First-principles data

DFT-PBEsol run on SiGe in I-4m2, -2.4% biaxial strain in the (001) plane, other dimensions held (remark: doubtful: the gap is so narrow that the bands may be inverted) finished: electron effective mass m* = 0.26 m0
DFT-PBE run on B4 Fe3 Ni1 in No. 6, +2.4% biaxial strain in the (010) plane, other dimensions held finished: magnetization M = 0.36 μB/atom
MACE-MPA-0+D3(BJ) (machine-learned potential) run on wurtzite MgTe in P63mc, +0.75% biaxial strain in the (0001) plane finished: elastic strain energy = 0.812 meV atom⁻¹, avg. in-plane stress (+ = tension) = 0.518 GPa
DFT-PBEsol run on Mo2 Si8 Ta1 W1 in No. 47, +0.75% biaxial strain in the (100) plane finished: atomic volume = 13.7 A^3/atom
DFT (LDA) run on C5 Si3 Ti2 in No. 156, +0.8% uniaxial strain along [1-100] finished: electron effective mass m* = 0.83 m0
GFN1-xTB (tight binding) run on ordered AgCl0.5Br0.5 in No. 166 finished: atomic volume = 23.4 A^3/atom
PBE+D3(BJ) run on As1 S1 Sb1 Te2, sheet, -1.5% biaxial strain in its plane (remark: doubtful) finished: E_vac − E_VBM = 5.86 eV
rVV10 run on ordered Mo0.5W0.5Te2 in No. 187 finished: atomic volume = 26.8 A^3/atom
PW91 run on Ni3Si in Pm-3m finished: calculated band gap Eg = 0.00 eV [measured: band gap = 0 eV (metallic, no gap)]
PBEsol+D3(BJ) run on ordered AlAs0.5Sb0.5 in No. 160 finished: formation enthalpy = -0.16 eV per atom
SevenNet-l3i5 (machine-learned potential) run on Ga2 In2 N3 Sb1 in No. 1 finished: atomic volume = 18.7 A^3/atom
DFT (LDA) run on beta-lithium aluminide in No. 227 finished: formation enthalpy = -0.21 eV per atom [measured: formation enthalpy = -48.1 kJ/mol (298 K)]
DFT (LDA) run on Ti2VWMn4 in R-3m finished: magnetization M = 0.00 μB/atom
DFT-r2SCAN run on Fe6 Ga1 Sn1 in No. 123 finished: N(E) within ~0.2 eV of EF = 0.414 states/eV per atom, spin polarization ratio near the Fermi energy = -1.73 %, maximum spin magnetic moment on a single atom = 2.586 μ_B
DFT-PBEsol run on chromium orthoniobate in No. 65 finished: unit-cell edge length a = 6.449 Å, unit-cell parameter b = 6.548 Å, c-axis length = 3.022 Å, crystallographic density Dx = 5.437 g/cm^3, avg. NN distance rNN = 1.967 Å
PET-MAD-S 1.6 (machine-learned potential) run on MoSi2-type Hf2Cu in No. 139, +2.4% uniaxial strain along [001], other dimensions held (remark: without LO-TO splitting) finished: highest-frequency Γ mode without LO–TO splitting = 148 1/cm